Formula  Symmetry  System  Method  Remark  Result
CaAu<sub>4</sub>Cd<sub>2</sub>  I4/mmm  -  PBEsol + SOC  -  unscreened plasma energy ħω_pl 5.2 eV; square root of the mean-square Fermi velocity 0.81 ×10⁶ m/s; ω<sub>log</sub> 8.3 meV; α²F(ω)/ω-weighted RMS phonon energy 11 meV; EPC constant λ × second moment of the phonon energy ⟨ω²⟩ 33 meV²; λ-weighted median phonon energy 7.7 meV
CsAgUTe<sub>3</sub>  Cmcm  temperature: 300 K  r2SCAN+rVV10  -  a-axis κ<sub>ph</sub> within one 100 nm crystallite 1.2 W/(m K); b-axis κ<sub>ph</sub> within one 100 nm crystallite 0.43 W/(m K); κ<sub>L</sub> along c in a single 100 nm grain 1.3 W/(m K)
LiMgAlH<sub>6</sub>  P321  -  r2SCAN  signs depend on the cell's orientation  r41 (electronic contribution) 0.00 pm/V; r11 (electronic contribution) -0.13 pm/V
K<sub>2</sub>NaTlF<sub>6</sub>  Fm-3m  valence-band holes  HSE06 + SOC  The holes are so heavy that they may hop rather than move in bands, which the calculation assumes  thermoelectric power (TEP) at 900 K with doping of 1e+18 per cubic centimetre 926 μV/K; thermoelectric power (TEP) at 900 K with doping of 1e+19 per cubic centimetre 727 μV/K; thermoelectric power (TEP) at 900 K with doping of 1e+20 per cubic centimetre 529 μV/K; thermoelectric power (TEP) at 900 K with doping of 1e+21 per cubic centimetre 329 μV/K
SrRuIrO<sub>6</sub>  P312  -  r2SCAN  -  mean on-site force constant Φ<sub>ii</sub> of Sr 80 N/m; mean on-site force constant Φ<sub>ii</sub> of Ru 548 N/m; mean on-site force constant Φ<sub>ii</sub> of Ir 665 N/m; mean on-site force constant Φ<sub>ii</sub> of O 206 N/m
orthorhombic OsF<sub>6</sub>  -  -  r2SCAN+rVV10  -  average frequency weighted by the Os partial VDOS 196 cm-1; average frequency weighted by the F partial VDOS 324 cm-1
Ti<sub>3</sub>O<sub>3</sub>N<sub>2</sub>  Cm  -  r2SCAN  -  average frequency weighted by the Ti partial VDOS 294 cm-1; average frequency weighted by the O partial VDOS 431 cm-1; average frequency weighted by the N partial VDOS 543 cm-1
monoclinic ZrMo<sub>2</sub>O<sub>8</sub>  C2/c  temperature: 300 K  r2SCAN  -  median free path of the heat carriers 6.8 nm; v<sub>median</sub> of heat-carrying phonons 2.6 km/s; thermal-conductivity-weighted median phonon lifetime 3.3 ps
SrSnTa<sub>2</sub>O<sub>7</sub>  I-4m2  -  HSE06 + SOC  -  900 K thermoelectric power (TEP) without doping -353 μV/K
SrCa5Se6  C2/m  at 300 K  r2SCAN+rVV10  -  ω at 50% κ<sub>ph</sub> accumulation 60 cm-1; ω at 90% κ<sub>ph</sub> accumulation 126 cm-1
TeSe5  C2  at 600 K  r2SCAN+rVV10  -  median group speed of heat-carrying modes in the direction of poorest heat conduction 1.0 km/s; median lifetime of the phonons responsible for heat conduction along the hardest heat-flow direction 3.7 ps
SrTaO<sub>3</sub>  Pnma  -  r2SCAN  may be too low, without LO-TO splitting  phonon cutoff frequency 765 cm-1